Simulation summary

formula, space group, experiment, functional, result
NiCoYbSi2, F222, -, PBEsol, density 8.120 g cm⁻³; mean NN distance 2.401 angstrom; mean interatomic distance between nickel and its 4 nearest neighbouring atoms 2.260 angstrom; mean interatomic distance between cobalt and its 4 nearest neighbouring atoms 2.260 angstrom
Al2PtPd5, I4/mmm, -, r2SCAN, density 11.13 g cm⁻³; mean NN distance 2.733 angstrom; lattice parameter a 5.466 angstrom; length of lattice vector c 7.801 angstrom; mean interatomic distance between platinum and its 12 nearest neighbouring atoms 2.741 angstrom; mean interatomic distance between palladium and its 12 nearest neighbouring atoms 2.741 angstrom
Ta2NbSbO10, Pm, -, PBEsol, density 5.289 g cm⁻³; mean NN distance 1.877 angstrom; lattice parameter a 5.267 angstrom; unit cell dimension b 3.530 angstrom; length of lattice vector c 12.44 angstrom; lattice parameter β (conventional cell) 90.22 °
yttrium niobate, I4_1/amd, YNbO4 (C2/c): density 5.52 g/cm³, PBEsol, density 4.737 g cm⁻³; mean NN distance 1.912 angstrom; lattice parameter a 7.221 angstrom; length of lattice vector c 6.609 angstrom; mean interatomic distance between yttrium and its 8 nearest neighbouring atoms 2.390 angstrom
Ga6In3TlMg6, C2, -, PBEsol, density 5.636 g cm⁻³; mean NN distance 2.953 angstrom; lattice parameter a 6.052 angstrom; unit cell dimension b 17.88 angstrom; length of lattice vector c 6.068 angstrom; lattice parameter β (conventional cell) 92.31 °
Bi4Ag4PbCa3, Cm, -, PBEsol, density 8.503 g cm⁻³; mean NN distance 2.958 angstrom; lattice parameter a 17.43 angstrom; unit cell dimension b 4.865 angstrom; length of lattice vector c 8.374 angstrom; lattice parameter β (conventional cell) 118.7 °
HgAuLi3Hf, P3m1, -, PBEsol, density 9.195 g cm⁻³; mean NN distance 2.734 angstrom; lattice parameter a 4.662 angstrom; length of lattice vector c 5.726 angstrom; mean interatomic distance between gold and its 10 nearest neighbouring atoms 2.899 angstrom; mean interatomic distance between lithium and its 10 nearest neighbouring atoms 2.974 angstrom
PtTeSeS3, P1, -, rVV10, density 5.944 g cm⁻³; mean NN distance 2.529 angstrom; mean interatomic distance between selenium and its 2 nearest neighbouring atoms 2.720 angstrom; mean interatomic distance between sulfur and its 2 nearest neighbouring atoms 2.512 angstrom
Ga3Na2KTe6, C2/m, -, r2SCAN, density 5.074 g cm⁻³; mean NN distance 2.922 angstrom; lattice parameter a 7.175 angstrom; unit cell dimension b 12.41 angstrom; length of lattice vector c 8.136 angstrom; lattice parameter β (conventional cell) 106.8 °
Au3Lu, Pmmn, -, r2SCAN, density 16.70 g cm⁻³; mean NN distance 2.933 angstrom; lattice parameter a 4.956 angstrom; unit cell dimension b 6.068 angstrom; length of lattice vector c 5.066 angstrom; mean interatomic distance between lutetium and its 12 nearest neighbouring atoms 3.000 angstrom
W2S5O, C2/m, -, r2SCAN, density 4.186 g cm⁻³; mean NN distance 2.111 angstrom; lattice parameter a 8.051 angstrom; unit cell dimension b 9.053 angstrom; length of lattice vector c 5.923 angstrom; lattice parameter β (conventional cell) 91.33 °
Ag2CuY3, P4/mmm, -, r2SCAN, density 6.630 g cm⁻³; mean NN distance 3.076 angstrom; mean interatomic distance between silver and its 8 nearest neighbouring atoms 3.127 angstrom